Within r2SCAN on HSE06 geometries, the point defect Scᵢ in diamond cubic Si (Fd3̄m) (charge +2, spin 1/2, about C3v symmetry, nucleus: Si with 4 Si at 2.35 Å, 5.97 Å from the atom with the most spin, mean of 3 alike) (remark: the isotropic part lacks core polarization) is found to have a ²⁹Si a_iso of -14.4 MHz and an A_dip(²⁹Si) (A∥ = A_iso + 2A_dip) of -0.63 MHz.

The point defect F_C in 4H-SiC (P6₃mc) (4H polytype, charge +2, spin 1/2, on the quasi-cubic site of C, about Cs symmetry, nucleus: Si with 3 C at 1.82 to 1.85 Å and 1 F at 1.87 Å, 3.52 Å from the atom with the most spin) was studied in DFT-HSE06 (remark: this charge is never the stable one; the isotropic part lacks core polarization), where its ²⁹Si a_iso equals -15.0 MHz and its A_dip(²⁹Si) (A∥ = A_iso + 2A_dip) equals -5.81 MHz.

Within r2SCAN on HSE06 geometries, the point defect Agᵢ in α-quartz SiO₂ (P3₂21) (charge +2, spin 1/2, about C2 symmetry, nucleus: Si with 4 O at 1.57 to 1.69 Å, 2.88 Å from the atom with the most spin, mean of 2 alike) (remark: the isotropic part lacks core polarization) is found to have a ²⁹Si a_iso of 7.98 MHz and an A_dip(²⁹Si) (A∥ = A_iso + 2A_dip) of 0.29 MHz.

Within DD-PBE0 on HSE06 geometries, the point defect P_Si in HfSiO₄ (I4₁/amd) (charge -2, spin 1/2, about C1 symmetry, nucleus: Si with 4 O at 1.66 to 1.75 Å and 1 P at 2.44 Å, 2.44 Å from the atom with the most spin) (remark: this charge is never the stable one; the isotropic part lacks core polarization) is found to have a ²⁹Si a_iso of -47.0 MHz and an A_dip(²⁹Si) (A∥ = A_iso + 2A_dip) of -5.08 MHz.

Within PBEsol on HSE06 geometries, O on N's site next to P on Si's site in beta-Si3N4 (P63/m) (charge -1, spin 1/2, on the N site with 3 Si at a mean 1.73 Å, about C1 symmetry, nucleus: Si with 4 N at 1.73 to 1.76 Å, 2.99 Å from the atom with the most spin) (remark: this charge is never the stable one; the isotropic part lacks core polarization) is found to have a ²⁹Si a_iso of -40.1 MHz and an A_dip(²⁹Si) (A∥ = A_iso + 2A_dip) of -1.68 MHz.

Within DD-PBE0 on HSE06 geometries, the (V_Si–F_O) defect complex in Si₂N₂O (Cmc2₁) (charge -2, spin 1/2, about C1 symmetry, nucleus: Si with 3 N at 1.63 to 1.79 Å and 1 O at 1.66 Å, 4.46 Å from the atom with the most spin) (remark: the isotropic part lacks core polarization) is found to have a ²⁹Si a_iso of -6.88 MHz and an A_dip(²⁹Si) (A∥ = A_iso + 2A_dip) of -0.98 MHz.

The (V_Si–V_Ge) defect complex in zinc-blende SiGe (an ordered alloy, charge -3, spin 1/2, about C1 symmetry, nucleus: Si with 3 Ge at 2.41 to 2.51 Å, 4.28 Å from the atom with the most spin) was studied in DFT-HSE06 (remark: sensitive to the k-mesh; rough, as it's sensitive to the k-mesh; the isotropic part lacks core polarization), where its ²⁹Si a_iso equals -75.0 MHz and its A_dip(²⁹Si) (A∥ = A_iso + 2A_dip) equals -5.67 MHz.